{"compound": "V₃Ge/AlGaN₂(0001) stack", "method": "r2SCAN with HSE06 band edges", "remark": "this method failed its lab check", "electron barrier [eV]": 1.31, "hole barrier [eV]": 2.87}